First-principles data

SiO2/Si(001), Si dangling bond (backed by three Si, a model of the Pb1 centre) with added SH near the interface, 0.7 Å deep in Si, measured from interface 2 / HISS (remark: one site in one model; the site was built around H, so may be tight; a lower structure may be missing; not checked against measurements) / passivation reaction energy (negative if exothermic) exchanging atoms with orthorhombic S8 and H2 molecules (Fermi level at mid-gap of Si): -1.52 eV / passivation energy with H2S, releasing 1/2 H2 (negative if exothermic, Fermi level at Si midgap): -1.03 eV